First-principles data

K4Mg2TiIrO6F6 in I4/mmm, element: Ir by PBEsol+U+V (U and V by linear response) → PBEsol+U+V band gap 1.37 eV